Computed values

The reaction [C5H15N2Si]* + Ru(tmm)(CO)3 → [C5H15N2Si]Ru(tmm)(CO)2* + CO (Ru(tmm)(CO)3 = tricarbonyl(trimethylenemethane)ruthenium) at a full inhibitor layer of tris(dimethylamino)(methyl)silane (bound by SiMe(NMe2)3 + H* → SiC5H15N2* + C2H7N; 1.4 per nm²) on amorphous SiO2 surface bearing 4.1 OH groups per nm² (1.45 nm² of surface per supercell) was studied in optB88-vdW//r2SCAN+rVV10 (remark: not checked against measurements; an unconfirmed saddle; one patch of a glass that a learned potential made; the slab has a lower form), where its transition-state energy (relative to the separated reactants) equals 1.16 eV and its activation barrier (from the adsorbed state) equals 2.01 eV.
The reaction MoO2Cl2 → MoO2Cl* + Cl* at a full inhibitor layer of butyltrihydroxysilane (bound by Si(nBu)(OH)3 → SiC4H11O3* + ½ H2; 5.6 per nm²) on TiN (100), bare (1.78 nm² of surface per supercell) was studied in optB88-vdW//r2SCAN+rVV10 (remark: not checked against measurements; from a constrained structure, not a true saddle; its electronic state is in doubt), where its transition-state energy (relative to the separated reactants) equals 5.25 eV, its activation barrier (from the adsorbed state) equals 5.70 eV and its shift of the transition-state energy by the inhibitor (inhibited less uninhibited surface, each at its best site) equals 8.73 eV.
Within r2SCAN on r2SCAN+rVV10 geometries, the reaction Si-N + HF → Si-F + H-N of one molecule with one Si-N bond in vitreous Si3N4 (single 1.66 Å bond picked for low TS energy, attacked Si 4-fold coordinated by N, leaving N 3-fold coordinated by Si with its other bonds at 113° and 121° to this one) (remark: barely checked against measurements; a learned potential made the glass; probably about 0.2 eV too low, to judge by coupled cluster on molecules; the attacked bond doesn't fully break) is found to have a transition-state energy (relative to the free gas and the empty glass) of -0.13 eV and an activation barrier (from the molecule's lowest state beside the bond) of 0.30 eV.
Within optB88-vdW//r2SCAN+rVV10, the reaction ZrCp(NMe2)3 → Zr(C5H5)(NMe2)2* + NMe2* (ZrCp(NMe2)3 = (cyclopentadienyl)tris(dimethylamido)zirconium) on amorphous HfO2 surface bearing 6.7 OH groups per nm² (1.19 nm² of surface per supercell) (remark: r2SCAN+rVV10 missed its lab check on barriers; a lower path may exist; one patch of a glass that a learned potential made; the saddle may be that of another motion) is found to have a transition-state energy (relative to the separated reactants) of -0.34 eV.
The reaction Mo(CO)6 → Mo(CO)5* + CO* at a full inhibitor layer of benzenethiol (bound by PhSH → C6H5* + S* + ½ H2; 2.0 per nm²) on bare Mo(110) (1.54 nm² cell) was studied in rev-vdW-DF2//r2SCAN+rVV10 (remark: not checked against measurements), where its transition-state energy (relative to the separated reactants) equals 0.23 eV, its activation barrier (from the adsorbed state) equals 0.64 eV, its shift of the transition-state energy by the inhibitor (inhibited less uninhibited surface, each at its best site) equals 4.85 eV and its reaction energy (from the separated reactants to the adsorbed products) equals -1.07 eV.
The reaction HfCp(NMe2)3 → C11H22HfN3* + H* (by C-H scission; HfCp(NMe2)3 = (cyclopentadienyl)tris(dimethylamido)hafnium) at a full inhibitor layer of butylamine (bound by BuNH2 → C4H10N* + ½ H2; 6.1 per nm²), less one molecule per cell, on pristine Cu(111) (1.48 nm² of surface per supercell) was studied in rev-vdW-DF2//r2SCAN+rVV10 (remark: not checked against measurements; a higher saddle may lie on the way; a surface atom is drawn up, over an unknown barrier; an unconfirmed saddle), where its transition-state energy (relative to the separated reactants) equals 1.98 eV, its activation barrier (from the adsorbed state) equals 2.47 eV and its shift of the transition-state energy by the inhibitor (inhibited less uninhibited surface, each at its best site) equals 2.32 eV.
The reaction Ru(dmpd)2 → Ru(dmpd)* + dmpd* (with further changes of bonds; Ru(dmpd)2 = bis(2,4-dimethylpentadienyl)ruthenium) on bare TiSi2(001) in the C54 phase (1.57 nm² of surface per supercell) was studied in r2SCAN+rVV10 (remark: this method missed its lab check on barriers; a higher saddle may lie on the way; other bonds change too; the saddle may be that of another motion; the slab has a lower form), where its transition-state energy (relative to the separated reactants) equals -1.89 eV.
Within optB88-vdW//r2SCAN+rVV10, the reaction [C6H5N]H* + Ru(dmpd)2 → [C6H5N]Ru(dmpd)* + Hdmpd (Ru(dmpd)2 = bis(2,4-dimethylpentadienyl)ruthenium) at a full inhibitor layer of aniline (bound by aniline → C6H6N* + ½ H2; 1.9 per nm²) on pristine Ru(0001) (1.57 nm² of surface per supercell) (remark: not checked against measurements; a spectator ligand has slipped on or left its metal) is found to have a transition-state energy (relative to the separated reactants) of 1.22 eV, an activation barrier (from the adsorbed state) of 2.39 eV and a reaction energy (from the separated reactants to the separated products) of -0.58 eV.